Calculated properties

Cs3GaSe3 in P2_1/c by r2SCAN+rVV10 → electron density-of-states effective mass 0.32 m0, effective conduction band density of states (300 K) 4.5e+18 cm⁻³, energy separation between the two lowest conduction bands 0.13 eV, m_h 6.6 m0, m_h* (DOS) 10 m0, N_v at 300 K 8.2e+20 cm⁻³